First-principles data

Within harmonic transition-state theory on optB88-vdW//rev-vdW-DF2, Rh(C₂H₄)(acac)(ads) → Rh(C₂H₄)(ads) + acac(ads) on Rh(100) (acac: acetylacetonate) (remark: the same calculation in rev-vdW-DF2 missed its lab check on barriers) is found to have a lg(k_fwd/s⁻¹) at 200 °C of 8.3, a lg(k_fwd/s⁻¹) at 300 °C of 9.1, a lg(k_fwd/s⁻¹) at 400 °C of 9.7 and a 300 °C reverse rate constant per site at unit coverages, log10(k/s⁻¹) of 9.9.
CCCC(CF)O(ads) → CCCC(C)O(ads) + F(ads) on Al/Cu-terminated θ-CuAl₂(101) was studied in harmonic transition-state theory on rev-vdW-DF2 (remark: this method missed its lab check on barriers; the surface itself rearranges; the barrier may be far too high, as the top wasn't joined to the reactant; no saddle, as the path falls straight to the products), where its lg(k_fwd/s⁻¹) at 200 °C equals 6.2, its lg(k_fwd/s⁻¹) at 300 °C equals 7.4 and its lg(k_fwd/s⁻¹) at 400 °C equals 8.3.
the reaction Ti(N(CH3)2)2Cl2* → Ti(CH3NCH2)(N(CH3)2)Cl2* + H* on Si-terminated C54-TiSi2(111) precovered with 17.6 Ti per nm² (A = 1.36 nm²) was studied in harmonic transition-state theory on r²SCAN+rVV10//rev-vdW-DF2 (remark: the same calculation in rev-vdW-DF2 missed its lab check on clean surfaces' barriers; the program warned about an electronic state; an adsorbed state may be short-lived; it may split as it lands; may be too fast, as any rise to the separated fragments isn't counted), where its lg(k_fwd/s⁻¹) at 200 °C equals 9.4, its lg(k_fwd/s⁻¹) at 300 °C equals 10.1 and its lg(k_fwd/s⁻¹) at 400 °C equals 10.5.
Within harmonic transition-state theory on optB88-vdW//rev-vdW-DF2, CH₃CH₂OH* → CH₃CH₂O* + H* on EtCp-precovered Mo(110) (2.3 EtCp/nm²) (A = 1.75 nm²) (remark: the same calculation in rev-vdW-DF2 missed its lab check on clean surfaces' barriers) is found to have a lg(k_fwd/s⁻¹) at 200 °C of 11.9, a lg(k_fwd/s⁻¹) at 300 °C of 11.8, a lg(k_fwd/s⁻¹) at 400 °C of 11.8 and a 300 °C reverse rate constant per site at unit coverages, log10(k/s⁻¹) of -3.5.
Within harmonic transition-state theory on r²SCAN+rVV10//rev-vdW-DF2, the reaction CHCF2* → CCF2* + H* on Ir(100) (remark: the same calculation in rev-vdW-DF2 missed its lab check on barriers; the saddle has no imaginary mode on a rigid slab) is found to have a lg(k_fwd/s⁻¹) at 200 °C of 6.3, a lg(k_fwd/s⁻¹) at 300 °C of 7.5, a lg(k_fwd/s⁻¹) at 400 °C of 8.4 and a 300 °C reverse rate constant per site at unit coverages, log10(k/s⁻¹) of 2.8.
Within harmonic transition-state theory on r²SCAN+rVV10//rev-vdW-DF2, splitting of chemisorbed SiBrI into adsorbed SiI and a bromine adatom on Si-terminated Mo₅Si₃(110) (remark: the same calculation in rev-vdW-DF2 missed its lab check on barriers) is found to have a lg(k_fwd/s⁻¹) at 200 °C of 5.7, a lg(k_fwd/s⁻¹) at 300 °C of 6.9, a lg(k_fwd/s⁻¹) at 400 °C of 7.8 and a 300 °C reverse rate constant per site at unit coverages, log10(k/s⁻¹) of 2.3.
Within harmonic transition-state theory on r²SCAN+rVV10//rev-vdW-DF2, the reaction CH2CH* → C2H2* + H* on Si-terminated ZrSi2(021) (axes c < a < b) (remark: the same calculation in rev-vdW-DF2 missed its lab check on barriers) is found to have a lg(k_fwd/s⁻¹) at 200 °C of 4.1, a lg(k_fwd/s⁻¹) at 300 °C of 5.6, a lg(k_fwd/s⁻¹) at 400 °C of 6.6 and a 300 °C reverse rate constant per site at unit coverages, log10(k/s⁻¹) of 4.9.
Within harmonic transition-state theory on r²SCAN+rVV10//rev-vdW-DF2, the reaction Al(N(CH3)2)3* + Ni(tmeda)Cl2* → Al(N(CH3)2)3Cl* + Ni(tmeda)Cl* on Al-terminated Ni2Al3(10-11) (tmeda: tetramethylethylenediamine) (remark: the same calculation in rev-vdW-DF2 missed its lab check on barriers; only an estimate, as no saddle converged) is found to have a log10 of the forward rate constant in site⁻¹ s⁻¹ at 200 °C and unit coverages of -37.4, a log10 of the forward rate constant in site⁻¹ s⁻¹ at 300 °C and unit coverages of -28.9, a log10 of the forward rate constant in site⁻¹ s⁻¹ at 400 °C and unit coverages of -23.0 and a 300 °C reverse rate constant per site at unit coverages, log10(k/s⁻¹) of -29.2.
Within harmonic transition-state theory on r²SCAN+rVV10//rev-vdW-DF2, the reaction Ru(CH2CHCH2)2(cod)* → Ru(CH2CHCH2)(cod)* + CH2CHCH2* on Ru(0001) precovered with 10.1 H per nm² (1.59 nm² cell, cod: 1,5-cyclooctadiene) (remark: the same calculation in rev-vdW-DF2 missed its lab check on clean surfaces' barriers; the search may have missed a lower arrangement of the layer; may be too fast, as any rise to the separated fragments isn't counted) is found to have a lg(k_fwd/s⁻¹) at 200 °C of 6.6, a lg(k_fwd/s⁻¹) at 300 °C of 7.7 and a lg(k_fwd/s⁻¹) at 400 °C of 8.5.
Within harmonic transition-state theory on rev-vdW-DF2, the step SiCl₄* → SiCl₃* + Cl* on Cl-precovered NiSi(111) (Ni/Si termination, 6.9 Cl nm⁻²) (A = 1.16 nm²) (remark: this method missed its lab check on clean surfaces' barriers; the saddle has no imaginary mode on a rigid slab; the saddle is mainly another motion than the bond's breaking; may be too fast, as any rise to the separated fragments isn't counted) is found to have a lg(k_fwd/s⁻¹) at 200 °C of -9.8, a lg(k_fwd/s⁻¹) at 300 °C of -6.0, a lg(k_fwd/s⁻¹) at 400 °C of -3.3 and a log10 of the reactive sticking probability at 300 °C, assuming no blocking by the layer of -18.8.
Within harmonic transition-state theory on optB88-vdW//rev-vdW-DF2, the cyclo[C(CH₃)CHCCHCH]* → cyclo[C(CH₂)CHCCHCH]* + H* step on D0₂₃-ZrAl₃(110) (Al termination) (remark: the same calculation in rev-vdW-DF2 missed its lab check on barriers) is found to have a lg(k_fwd/s⁻¹) at 200 °C of 1.7, a lg(k_fwd/s⁻¹) at 300 °C of 3.5, a lg(k_fwd/s⁻¹) at 400 °C of 4.8 and a 300 °C reverse rate constant per site at unit coverages, log10(k/s⁻¹) of 6.2.
the reaction CoCp(CO)2* → CoCp(CO)* + CO* on Co/Si-terminated CoSi(100) precovered with 20.5 Co per nm² (1.56 nm² cell) was studied in harmonic transition-state theory on optB88-vdW//rev-vdW-DF2 (remark: the same calculation in rev-vdW-DF2 missed its lab check on clean surfaces' barriers; a pose with a barely broken bond is lower; an adsorbate's ring lies on the surface, and has nearly left its metal; an adsorbed state may be short-lived; it may split as it lands; no saddle was found on the path; may be too fast, as any rise to the separated fragments isn't counted), where its lg(k_fwd/s⁻¹) at 200 °C equals 12.6, its lg(k_fwd/s⁻¹) at 300 °C equals 12.7 and its lg(k_fwd/s⁻¹) at 400 °C equals 12.8.
the reaction Si3H8* → SiH3SiH2* + SiH3* on Si-terminated CoSi2(111) precovered with 3.4 acac per nm² (1.49 nm² cell, acac: acetylacetonate) was studied in harmonic transition-state theory on rev-vdW-DF2 (remark: this method missed its lab check on clean surfaces' barriers; the layer has a lower arrangement that the search missed; the barrier may be too low, as DFT didn't follow the whole path), where its lg(k_fwd/s⁻¹) at 200 °C equals -0.3, its lg(k_fwd/s⁻¹) at 300 °C equals 1.7, its lg(k_fwd/s⁻¹) at 400 °C equals 3.1 and its log10 of the reactive sticking probability at 300 °C, assuming no blocking by the layer equals -12.0.
the reaction Al(N(CH3)2)3Cl* → Al(N(CH3)2)2Cl* + N(CH3)2* on Al/Cu-terminated η2-CuAl(001) (axes b < c < a) was studied in harmonic transition-state theory on RPBE//rev-vdW-DF2 (remark: DFT didn't follow the whole path), where its lg(k_fwd/s⁻¹) at 200 °C equals 6.0, its lg(k_fwd/s⁻¹) at 300 °C equals 7.3, its lg(k_fwd/s⁻¹) at 400 °C equals 8.2 and its 300 °C reverse rate constant per site at unit coverages, log10(k/s⁻¹) equals 1.7.
splitting of chemisorbed AlHF into adsorbed AlH and a fluorine adatom on Al-terminated NiAl(100) was studied in harmonic transition-state theory on RPBE//rev-vdW-DF2, where its lg(k_fwd/s⁻¹) at 200 °C equals 5.3, its lg(k_fwd/s⁻¹) at 300 °C equals 6.5, its lg(k_fwd/s⁻¹) at 400 °C equals 7.3 and its 300 °C reverse rate constant per site at unit coverages, log10(k/s⁻¹) equals 3.5.
the reaction AlH(CH3)2Cl* + RuCl(CO)3* → Al(CH3)2Cl* + RuHCl(CO)3* on Al/Ru-terminated RuAl(110) was studied in harmonic transition-state theory on RPBE//rev-vdW-DF2 (remark: the path's real top is probably higher; only an estimate, as no saddle converged), where its log10 of the forward rate constant in site⁻¹ s⁻¹ at 200 °C and unit coverages equals 0.1, its log10 of the forward rate constant in site⁻¹ s⁻¹ at 300 °C and unit coverages equals 2.6, its log10 of the forward rate constant in site⁻¹ s⁻¹ at 400 °C and unit coverages equals 4.3 and its 300 °C reverse rate constant per site at unit coverages, log10(k/s⁻¹) equals 2.4.